rev-vdW-DF2 predicts that NdSe3 (Cmcm) (on the lattice of NdTe3) has a mean density of states in a window of roughly ±0.2 eV centred on EF of 0.858 states/eV per atom, a spin polarization ratio near the Fermi energy of 48.95 % and a max. atomic spin moment ms of 2.920 Bohr magnetons.

rSCAN predicts that TiTlBr₆ (R3̄) has a mean density of states in a window of roughly ±0.2 eV centred on EF of 0.451 states/eV per atom.

PBEsol gives ordered AlP₀.₈Sb₀.₂ (R3m) (+0.75% [0001] uniaxial strain) a mean density of states in a window of roughly ±0.2 eV centred on EF of 0.065 states/eV per atom, a strain energy of 0.474 meV/atom and a stress along the uniaxial loading direction (positive for tension) of 0.974 GPa.

PBEsol gives WV2C (Cmcm) a mean density of states in a window of roughly ±0.2 eV centred on EF of 0.483 states/eV per atom.

r2SCAN gives Ni₄GeS₄Se (R3m) a mean density of states in a window of roughly ±0.2 eV centred on EF of 0.617 states/eV per atom.

r2SCAN predicts that Hf₄CrN₄ (I4/m) (constrained to the Hf₄TiN₄ lattice) has a mean density of states in a window of roughly ±0.2 eV centred on EF of 0.326 states/eV per atom, a spin polarization ratio near the Fermi energy of 6.09 % and a max. atomic spin moment ms of 2.350 Bohr magnetons.

PBEsol gives SrNiCoSn2 (P4/nmm) (-0.5% biaxial strain in the (001) plane) a mean density of states in a window of roughly ±0.2 eV centred on EF of 0.873 states/eV per atom, a strain energy of 0.333 meV/atom and a mean in-plane stress (negative in compression) of -0.423 GPa.

r2SCAN+rVV10 predicts that ReMo2Se4Te2 (P3m1) has a mean density of states in a window of roughly ±0.2 eV centred on EF of 0.251 states/eV per atom and a spin polarization ratio near the Fermi energy of 64.89 %.

PBEsol predicts that UOS (P4/nmm) (remark: doubtful) has a mean density of states in a window of roughly ±0.2 eV centred on EF of 2.165 states/eV per atom and a spin polarization ratio near the Fermi energy of 95.02 %.

SCAN gives Mg₂Ti₄CN (P3̄m1) (-3% [0001] uniaxial strain) a mean density of states in a window of roughly ±0.2 eV centred on EF of 0.603 states/eV per atom.

PBEsol gives NiAg₅ (Cmmm) a mean density of states in a window of roughly ±0.2 eV centred on EF of 0.373 states/eV per atom.

rev-vdW-DF2 predicts that AgSb2Te4 (R-3m) (remark: doubtful) has a mean density of states in a window of roughly ±0.2 eV centred on EF of 0.537 states/eV per atom.